{"compound": "Ca2Ni4AlSi3", "space_group": "C222", "method": "DFT (r2SCAN)", "lattice constant a [Å]": 5.577, "lattice constant b [Å]": 5.601, "lattice constant c [Å]": 9.767}